DFT results

Cu$_2$O(100) with a bridging OH density of 5.6 nm⁻², as a model of the native oxide on Cu, reaction O-H* + Ru(EtCp)(dmpd) → O-Ru(EtCp)* + Hdmpd (Ru(EtCp)(dmpd) = (2,4-dimethylpentadienyl)(ethylcyclopentadienyl)ruthenium), 1.43 nm² slab cell, gas phase at 10 Pa by transition-state theory on HSE06-D3(BJ)//r2SCAN+rVV10 (remark: r2SCAN+rVV10 missed its lab check on sticking probabilities; crowded by its periodic images; the saddle may be that of another motion) → log10 of the net rate per site in s⁻¹, ignoring competing reactions (150 °C) -4.9, log10 of the net rate per site in s⁻¹, ignoring competing reactions (250 °C) -4.0, log10 of the net rate per site in s⁻¹, ignoring competing reactions (350 °C) -3.6, log10 of the net rate per site in s⁻¹, ignoring competing reactions (450 °C) -3.3
gas-phase dissociative ionization e⁻ + BF3(PMe3) → BF2(PMe3)⁺ + F + 2 e⁻ by PBE0-D3(BJ)//ωB97X-D3(BJ) (remark: not checked against measurements) → thermochemical threshold energy at 0 K 11.63 eV
gaseous W(nPr)F5 by PBE0-D3(BJ) → dipole moment 2.57 D, HOMO energy -8.94 eV, calculated HOMO-LUMO gap 5.04 eV, zero-point energy 276.6 kJ/mol, standard entropy at 298 K 453 J/(mol K), harmonic wavenumber of the strongest infrared band 699 cm-1
Sn_P substitutional impurity in free-standing 2D black phosphorus (phosphorene) by HSE (remark: such sites, shapes and spins missed their lab check) → net spin moment (charge -1) 0.0 μB, distance from the Sn atom to its nearest neighbour, P (charge -1) 2.60 Å, Bader charge of the Sn atom (charge -1) 0.70 e
amorphous SiO$_2$ bearing 4.1 OH groups per square nanometer, Ru atom (in a molecule with no bond to the surface; bonded to 10 C) of intact adsorbed (benzene)(1,3-cyclohexadiene)ruthenium, at a coverage of 0.69/nm² by r2SCAN+rVV10 (remark: one small patch, and a learned potential made the glass; the surface is metastable, as it has a lower form) → shortest bond length Ru-C 2.11 Å, longest bond length Ru-C 2.26 Å, height above the adsorbate-free surface's top heavy atom 1.4 Å
Ir(111) with 1.0 Cl per nm² on its terrace, etch step *IrCl3 + *Cl → IrCl4(g) (the Ir is an adatom, and takes Cl from the terrace), 1.02 nm² cell by r2SCAN+rVV10 (remark: not checked against measurements) → reaction energy (to the adsorbed products, before desorption) -0.09 eV
gaseous MoI5, name: molybdenum pentaiodide by ωB97X-D3(BJ) → zero-point energy 0.105 eV, lowest harmonic wavenumber 17 cm-1, highest harmonic wavenumber 311 cm-1
purple gold [No. 225], (111) facet, fluorite-type structure, 17.3 Å slab, relaxed in the 1×1 cell, cut between atomic planes 1.73 Å apart, with Al outermost on both sides, for the outermost Al atom by r²SCAN → outward displacement from the bulk site -0.16 Å, lateral displacement from the bulk site 0.00 Å, Bader charge 1.53 e, shortest Al-Au distance 2.548 Å
Ru at the Σ9 (114)[1-10] symmetric tilt grain boundary in bcc Mo, substituting for Mo, 2.37 solute atoms per nm² by PBEsol + Landauer transport (remark: the same calculation in r2SCAN missed its lab check on pure metals' clean boundaries; may not be converged) → specific resistance added to the clean boundary's 0.029 fΩ m², specific resistance 0.868 fΩ m², mean electron reflection probability 52.4 %, Landauer conductance per area 0.6036 ×10¹⁵ S/m²
polar orthorhombic ZrO$_2$ (space group 29) with cation-site Sb at 12.5% and compensating O vacancies on 3.12% of the O sublattice, stress-free, single Zr$_{28}$Sb$_4$O$_{62}$ special quasirandom structure, collective polarization reversal through the Pbcm intermediate with oxygen crossing the cation planes by r²SCAN (remark: the same calculation in r2SCAN+rVV10 missed its lab check; real films switch at far lower fields) → intrinsic coercive field from the path's steepest slope (forward) 15.0 MV/cm, intrinsic coercive field from the path's steepest slope (backward) 13.2 MV/cm
AlCl3I(a) → AlCl3(a) + I(a) on the Al-terminated (001) face of θ-CuAl2 by RPBE//rev-vdW-DF2 → activation barrier from the adsorbed reactant 0.01 eV
gas-phase oxidative addition MoCp2 + NH3 → MoH(NH2)Cp2 by transition-state theory with Eckart tunneling on r2SCAN-D4//ωB97X-D3(BJ) (remark: the same calculation in ωB97M-V missed its lab check on rates; needs a change of spin, so may be far slower; may be far slower at low pressure) → log10 of the rate constant in cm³ molecule⁻¹ s⁻¹ (100 °C, singlet path, high-pressure limit) -21.5, log10 of the rate constant in cm³ molecule⁻¹ s⁻¹ (200 °C, singlet path, high-pressure limit) -20.0, log10 of the rate constant in cm³ molecule⁻¹ s⁻¹ (300 °C, singlet path, high-pressure limit) -19.0, log10 of the rate constant in cm³ molecule⁻¹ s⁻¹ (400 °C, singlet path, high-pressure limit) -18.2